{"formula": "Si39C41", "sg": "Pm", "case": "neutral vacancy on the Si sublattice (V(Si)), Si-rich limit", "xc": "r2SCAN", "formation energy [eV]": 5.72}
{"formula": "Zr6RuSb2", "sg": "P-62m", "case": "neutral Sb vacancy, Sb-rich", "xc": "r2SCAN", "formation energy [eV]": 4.29}
{"formula": "Be2Zn23S24", "sg": "P1", "case": "neutral vacancy on the Zn sublattice (V(Zn)), Zn-rich limit", "xc": "r2SCAN", "formation energy [eV]": 0.19}
{"formula": "Ni13FeO14", "sg": "C2/m", "case": "neutral Ni vacancy, Ni-rich", "xc": "r2SCAN+U", "formation energy [eV]": 0.72}
{"formula": "Zn2Ca6As2Se5", "sg": "R-3m", "case": "neutral vacancy on the Se sublattice (V(Se)), Se-rich limit", "xc": "r2SCAN+rVV10", "formation energy [eV]": 5.18}
{"formula": "CuAu-ordered silver indium selenide", "sg": "P-4m2", "case": "neutral vacancy on the In sublattice (V(In)), In-rich limit", "xc": "r2SCAN+rVV10", "formation energy [eV]": 3.51}
{"formula": "ErGeSe3", "sg": "R-3", "case": "neutral vacancy on the Se sublattice (V(Se)), Se-rich limit", "xc": "HSE06+D3", "formation energy [eV]": 2.64}
{"formula": "Ta2MnAg3Cs6Te12", "sg": "Fddd", "case": "neutral vacancy on the Ag sublattice (V(Ag)), Ag-rich limit", "xc": "r2SCAN+rVV10", "formation energy [eV]": 1.18}
{"formula": "4H-BaRuO3", "sg": "P63/mmc", "case": "neutral O vacancy, O-rich", "xc": "r2SCAN", "formation energy [eV]": 3.29}
{"formula": "GaIn2N3", "sg": "Cmc21", "case": "neutral vacancy on the Ga sublattice (V(Ga)), Ga-rich limit", "xc": "r2SCAN", "formation energy [eV]": 6.65}
{"formula": "Ni17Ti6Ge7", "sg": "I4mm", "case": "neutral vacancy on the Ni sublattice (V(Ni)), Ni-rich limit", "xc": "r2SCAN", "formation energy [eV]": 0.32}
{"formula": "Al6Co2MgO12", "sg": "I41/amd", "case": "neutral vacancy on the O sublattice (V(O)), O-rich limit", "xc": "r2SCAN+U", "formation energy [eV]": 6.68}
{"formula": "CuBa2O3", "sg": "Immm", "case": "neutral vacancy on the O sublattice (V(O)), O-rich limit", "xc": "r2SCAN+rVV10", "formation energy [eV]": 2.47}
{"formula": "Ni(HCO3)2", "sg": "P21/c", "case": "neutral O vacancy, O-rich", "xc": "r2SCAN+U", "formation energy [eV]": 2.98}
{"formula": "spinel hafnium(IV) nitride", "case": "neutral vacancy on the N sublattice (V(N)), N-rich limit", "xc": "r2SCAN", "formation energy [eV]": 3.66}
{"formula": "YGaSe2", "sg": "R-3m", "case": "neutral Se vacancy, Se-rich", "xc": "r2SCAN+rVV10", "formation energy [eV]": 3.90}
{"formula": "Au2Cu3Y", "sg": "R3m", "case": "neutral vacancy on the Cu sublattice (V(Cu)), Cu-rich limit", "xc": "r2SCAN", "formation energy [eV]": 0.69}
{"formula": "MgB16N16", "sg": "P3m1", "case": "neutral N vacancy, N-rich", "xc": "r2SCAN", "formation energy [eV]": 4.88}
{"formula": "PtMgTe", "sg": "F-43m", "case": "neutral vacancy on the Mg sublattice (V(Mg)), Mg-rich limit", "xc": "r2SCAN", "formation energy [eV]": 0.96}
{"formula": "V4HfLu3O12", "sg": "P21/m", "case": "neutral vacancy on the O sublattice (v(O)), O-rich limit", "xc": "r2SCAN", "formation energy [eV]": 6.02}
{"formula": "Ir5Y2B2", "sg": "R-3m", "case": "neutral vacancy on the Y sublattice (V(Y)), Y-rich limit", "xc": "r2SCAN", "formation energy [eV]": 3.87}
{"formula": "Sc6IrO12", "sg": "R-3", "case": "neutral O vacancy, O-rich", "xc": "r2SCAN", "formation energy [eV]": 2.30}
{"formula": "SnMn4Ca27O32", "sg": "Cmmm", "case": "neutral vacancy on the Mn sublattice (V(Mn)), Mn-rich limit", "xc": "r2SCAN+U", "formation energy [eV]": 0.29}
{"formula": "MoWLa2N6", "sg": "Pc", "case": "neutral vacancy on the N sublattice (V(N)), N-rich limit", "xc": "r2SCAN", "formation energy [eV]": 1.12}
{"formula": "W4Bi11YTe4O42", "sg": "P1", "case": "neutral vacancy on the O sublattice (V(O)), O-rich limit", "xc": "r2SCAN+U", "formation energy [eV]": 1.50}
{"formula": "TiGeO4", "sg": "P2/c", "case": "neutral vacancy on the O sublattice (V(O)), O-rich limit", "xc": "r2SCAN", "formation energy [eV]": 4.57}
{"formula": "Pb2K2O3", "sg": "I213", "case": "neutral vacancy on the Pb sublattice (V(Pb)), Pb-rich limit", "xc": "r2SCAN", "formation energy [eV]": 3.64}
{"formula": "Ni9Al6Si10", "sg": "R3m", "case": "neutral Ni vacancy, Ni-rich", "xc": "r2SCAN", "formation energy [eV]": 1.36}
{"formula": "GaIr2", "sg": "Pnma", "case": "neutral vacancy on the Ir sublattice (V(Ir)), Ir-rich limit", "xc": "r2SCAN", "formation energy [eV]": 0.61}
{"formula": "half-Heusler SnIrTa", "case": "neutral vacancy on the Ir sublattice (V(Ir)), Ir-rich limit", "xc": "r2SCAN", "formation energy [eV]": 5.12}
{"formula": "RuCoSr2O6", "sg": "P4/mbm", "case": "neutral vacancy on the O sublattice (V(O)), O-rich limit", "xc": "r2SCAN", "formation energy [eV]": 1.98}
{"formula": "BiAg2Th5", "sg": "I4/mcm", "case": "neutral vacancy on the Bi sublattice (V(Bi)), Bi-rich limit", "xc": "r2SCAN", "formation energy [eV]": 2.91}